Computed values

reaction MoO(PhMe)* → Mo(PhMe)* + O* on Mo(110) | harmonic transition-state theory on RPBE//rev-vdW-DF2 (remark: the saddle has no imaginary mode on a rigid slab) | base-10 logarithm of the forward reaction rate constant in s⁻¹ at 200 °C 6.3 | base-10 logarithm of the forward reaction rate constant in s⁻¹ at 300 °C 7.5 | base-10 logarithm of the forward reaction rate constant in s⁻¹ at 400 °C 8.3 | 300 °C reverse rate constant per site at unit coverages, log10(k/s⁻¹) 6.1
decomposition of surface-bound CH₂NH to surface-bound CHNH and hydrogen adatom on Co(0001) | harmonic transition-state theory on r2SCAN+rVV10//rev-vdW-DF2 (remark: the same calculation in rev-vdW-DF2 missed its lab check on barriers) | base-10 logarithm of the forward reaction rate constant in s⁻¹ at 200 °C 10.7 | base-10 logarithm of the forward reaction rate constant in s⁻¹ at 300 °C 11.1 | base-10 logarithm of the forward reaction rate constant in s⁻¹ at 400 °C 11.5 | 300 °C reverse rate constant per site at unit coverages, log10(k/s⁻¹) 6.9 | log10 of the reaction probability per incident gas molecule at 300 °C 0.0
decomposition of surface-bound CH₂CNHCH₂ to surface-bound CH₂CNHCH and hydrogen adatom on Ru(0001) | harmonic transition-state theory on RPBE//rev-vdW-DF2 | base-10 logarithm of the forward reaction rate constant in s⁻¹ at 200 °C 8.4 | base-10 logarithm of the forward reaction rate constant in s⁻¹ at 300 °C 9.2 | base-10 logarithm of the forward reaction rate constant in s⁻¹ at 400 °C 9.8 | 300 °C reverse rate constant per site at unit coverages, log10(k/s⁻¹) 7.6
decomposition of surface-bound CCN to surface-bound C2 and nitrogen adatom on Ir(211) | harmonic transition-state theory on RPBE//rev-vdW-DF2 | base-10 logarithm of the forward reaction rate constant in s⁻¹ at 200 °C -4.2 | base-10 logarithm of the forward reaction rate constant in s⁻¹ at 300 °C -1.3 | base-10 logarithm of the forward reaction rate constant in s⁻¹ at 400 °C 0.8 | 300 °C reverse rate constant per site at unit coverages, log10(k/s⁻¹) -8.0
dissociation step *CHCHCHCHCCHC → *CHCHCCHC + *C₂H₂ on the (111) facet of Rh | harmonic transition-state theory on optB88-vdW//rev-vdW-DF2 (remark: the same calculation in rev-vdW-DF2 missed its lab check on barriers) | base-10 logarithm of the forward reaction rate constant in s⁻¹ at 200 °C 0.6 | base-10 logarithm of the forward reaction rate constant in s⁻¹ at 300 °C 2.8 | base-10 logarithm of the forward reaction rate constant in s⁻¹ at 400 °C 4.3 | 300 °C reverse rate constant per site at unit coverages, log10(k/s⁻¹) 4.4
reaction Ta(N(CH3)2)4(NH)* → Ta(HN(CH3)2)(N(CH3)2)3N* on N-terminated ε-TaN(10-11) | harmonic transition-state theory on r2SCAN+rVV10//rev-vdW-DF2 (remark: the same calculation in rev-vdW-DF2 missed its lab check on barriers) | base-10 logarithm of the forward reaction rate constant in s⁻¹ at 200 °C 5.9 | base-10 logarithm of the forward reaction rate constant in s⁻¹ at 300 °C 7.1 | base-10 logarithm of the forward reaction rate constant in s⁻¹ at 400 °C 8.0 | log10 of the reverse rate constant in s⁻¹ at 300 °C 6.2
the reaction Si2* → 2 Si* on Si-terminated tetragonal MoSi2(112) | harmonic transition-state theory on RPBE//rev-vdW-DF2 (remark: the surface itself rearranges; the saddle has no imaginary mode on a rigid slab) | base-10 logarithm of the forward reaction rate constant in s⁻¹ at 200 °C 10.8 | base-10 logarithm of the forward reaction rate constant in s⁻¹ at 300 °C 11.1 | base-10 logarithm of the forward reaction rate constant in s⁻¹ at 400 °C 11.4
dissociation of adsorbed SiH into adsorbed H and Si on the Si-terminated PtSi(011) surface (lattice parameters b < a < c) | harmonic transition-state theory on r2SCAN+rVV10//rev-vdW-DF2 (remark: the same calculation in rev-vdW-DF2 missed its lab check on barriers) | base-10 logarithm of the forward reaction rate constant in s⁻¹ at 200 °C 8.5 | base-10 logarithm of the forward reaction rate constant in s⁻¹ at 300 °C 9.4 | base-10 logarithm of the forward reaction rate constant in s⁻¹ at 400 °C 9.9 | 300 °C reverse rate constant per site at unit coverages, log10(k/s⁻¹) 4.5
reaction C2H4* → 2 CH2* on Si-terminated C54-TiSi2(111) | harmonic transition-state theory on r2SCAN+rVV10//rev-vdW-DF2 (remark: the same calculation in rev-vdW-DF2 missed its lab check on barriers) | base-10 logarithm of the forward reaction rate constant in s⁻¹ at 200 °C -0.4 | base-10 logarithm of the forward reaction rate constant in s⁻¹ at 300 °C 2.1 | base-10 logarithm of the forward reaction rate constant in s⁻¹ at 400 °C 3.8 | 300 °C reverse rate constant per site at unit coverages, log10(k/s⁻¹) 4.0 | log10 of the reaction probability per incident gas molecule at 300 °C -6.6
dissociation of adsorbed CH₃NHCH into adsorbed CH₃NHC and an adsorbed H atom on Ni-terminated δ-Ni₂Si(100) (axes b < a < c) | harmonic transition-state theory on RPBE//rev-vdW-DF2 | base-10 logarithm of the forward reaction rate constant in s⁻¹ at 200 °C 7.7 | base-10 logarithm of the forward reaction rate constant in s⁻¹ at 300 °C 8.8 | base-10 logarithm of the forward reaction rate constant in s⁻¹ at 400 °C 9.6 | 300 °C reverse rate constant per site at unit coverages, log10(k/s⁻¹) 11.9
decomposition of surface-bound CH₂CN to surface-bound CHCN and hydrogen adatom on W(110) | harmonic transition-state theory on RPBE//rev-vdW-DF2 | base-10 logarithm of the forward reaction rate constant in s⁻¹ at 200 °C 4.5 | base-10 logarithm of the forward reaction rate constant in s⁻¹ at 300 °C 6.0 | base-10 logarithm of the forward reaction rate constant in s⁻¹ at 400 °C 7.0 | 300 °C reverse rate constant per site at unit coverages, log10(k/s⁻¹) 4.0
reaction MoH(Cp)* → Mo(Cp)* + H* on Mo/N-terminated β-Mo2N(001) | harmonic transition-state theory on optB88-vdW//rev-vdW-DF2 (remark: the same calculation in rev-vdW-DF2 missed its lab check on barriers) | base-10 logarithm of the forward reaction rate constant in s⁻¹ at 200 °C 8.3 | base-10 logarithm of the forward reaction rate constant in s⁻¹ at 300 °C 9.3 | base-10 logarithm of the forward reaction rate constant in s⁻¹ at 400 °C 10.0 | 300 °C reverse rate constant per site at unit coverages, log10(k/s⁻¹) 10.9